Computed values

AgYSSe (space group R$\bar{3}$m, No. 166) was studied in DFT (LDA), where its calculated E$_{gap}$ equals 1.48 eV.